According to a mean-field microkinetic model on optB88-vdW//rev-vdW-DF2 (worse than guessing on published processes), Ir grown on Ir(211) by thermal ALD with alternating CpIr(CO)2 and N<sub>2</sub>H<sub>4</sub> pulses (doses: 10 Pa for 2 s then 100 Pa for 10 s, with 5 s purges) (remark: this model missed its lab check; every site acts as a step edge in the model; the precursor already loosens a ligand as it lands; the model has no sink for the precursor's carbon, so any that stays limits growth; self-limited growth) has a net Ir growth per cycle (400 °C) of 10 atoms/nm².
At the a mean-field microkinetic model on rev-vdW-DF2 (worse than guessing on published processes) level, thermal ALD of IrSi on Si-terminated IrSi(011) (axes b < a < c) from Ir(EtCp)(cod), then Si3H8 (doses: 10 Pa for 2 s then 100 Pa for 10 s, with 5 s purges, cod: 1,5-cyclooctadiene) (remark: this model missed its lab check; growth from the precursor alone may be false; the model has no sink for the precursor's carbon, so any that stays limits growth; no growth of IrSi, with solid C favoured; that may be false, as this functional puts deposition too far uphill) shows a net Ir growth per cycle (300 °C) of 0.00 atoms/nm², a net Si growth per cycle (300 °C) of 0.00 atoms/nm², a net Ir growth per cycle (400 °C) of 0.00 atoms/nm² and a net Si growth per cycle (400 °C) of 0.00 atoms/nm².